1. Os4CuV5 (P4/mmm), constrained to the V5CuFe4 lattice: r²SCAN (remark: doubtful: it relaxed to a cell whose proportions differ from the given one's by over 8%) near-Fermi-level density of states (DOS, window half-width ≈ 0.2 eV) 1.144 states/eV per atom
2. Ta2Mg2O7 (C2/m), under uniaxial strain of -1.5% in the [100] direction: HSE06 computed direct gap E_g,dir 5.563 eV, median optical transition energy 10.48 eV
3. In2NaAgTe4 (I-42m): MS2 (remark: doubtful: it includes the strain energy of another functional's geometry) ΔE_f -0.4 eV atom⁻¹
4. GaAlSb2O8 (Cm): r²SCAN average first-shell bond length around the Sb site 1.967 angstrom
5. cubic perovskite barium nickelate (Pm-3m), constrained to the SrNiO3 lattice: HSE06 computed band gap 0.0 eV
6. MgCd3S3Se (Amm2): PBEsol average volume per atom 25 A^3/atom
7. Co2MgO3 (Cmmm): HSE06 maximum atom-resolved spin moment 0.920 μ_B
8. CoIrAl2 (I4/mmm): r²SCAN reflectivity R(λ = 589 nm) 51.06 %, 589 nm refractive index 2.703, imaginary part of the refractive index at 589 nm 2.895, 193 nm refractive index 2.705, imaginary part of the refractive index at 193 nm 1.567
9. Mg4NiPd2Ag (R-3m): WC average volume per atom 16 A^3/atom
10. AlCu4Ag2 (Imm2): SOGGA ΔE_f 0.0 eV atom⁻¹
11. Na4Li4HfZrO8 (P-1): r²SCAN average volume per atom 12 A^3/atom
12. Pt2VMoSe8 (P2/m): GAM near-Fermi-level density of states (DOS, window half-width ≈ 0.4 eV) 0.527 states/eV per atom, electron spin polarization in an energy window around E_F 50.87 %, maximum atom-resolved spin moment 1.719 μ_B
13. Cu2BeGeSe4 (I-4): PET-OMAD-S+D3(BJ) (machine-learned potential) average volume per atom 19 A^3/atom
14. GaAl4N4As (I-4m2), under uniaxial strain of +1.5% in the [001] direction: HSE06 near-Fermi-level density of states (DOS, window half-width ≈ 0.2 eV) 0.079 states/eV per atom
15. Hf2S (dihafnium sulfide) (P6_3/mmc), shear strain of +2.25% between the [0001] and [11-20] directions: r²SCAN strain-induced change in total energy 3.251 meV atom⁻¹, τ_shear 2.376 GPa
16. Cd2HgS2Se (I4mm): MACE-MPA-0 (machine-learned potential) average volume per atom 22 A^3/atom
17. Zn5CrNi2O8 (P4/mmm): HSEsol maximum atom-resolved spin moment 3.224 μ_B
18. AuRh (I4_1/amd): r²SCAN mass density 15.81 g/cc, mean NN distance 2.800 angstrom, length of lattice vector a 3.959 angstrom, c lattice constant 8.034 angstrom, avg. NN distance at the Au site (12 neighbors) 2.813 angstrom
19. InGaBi2 (C2/m), +0.8% biaxial strain in the (001) plane: r²SCAN near-Fermi-level density of states (DOS, window half-width ≈ 0.2 eV) 0.337 states/eV per atom, strain-induced change in total energy 1.010 meV atom⁻¹, avg. in-plane stress (+ = tension) 0.648 GPa
20. Ni2Pd2PtFe3 (Amm2), (010)-plane biaxial strain: +1%, cell clamped out of plane: PET-OMat-S (machine-learned potential) strain-induced change in total energy 2.967 meV atom⁻¹, avg. in-plane stress (+ = tension) 3.550 GPa
21. SnGe5Se12 (C2): r²SCAN average volume per atom 31 A^3/atom
22. AlSc4N5 (I4/m): MACE-MPA-0 (machine-learned potential) B_0 214 GPa
23. Co4CuV5 (P4/mmm): vdW-DF near-Fermi-level density of states (DOS, window half-width ≈ 0.2 eV) 1.143 states/eV per atom
24. demicheleite-(Br) (bismuth sulfobromide) (Pnma): rev-vdW-DF2 (remark: doubtful) harmonic average of the effective mass of holes over crystal directions 0.928 mₑ